Calculated properties

Ge<sub>3</sub>Si<sub>3</sub>VW<sub>2</sub> in Cm, No. 8
functional: PBEsol
mean distance from Si to its 10 nearest neighbours: 2.647 Å
mean distance from Ge to its 10 nearest neighbours: 2.654 Å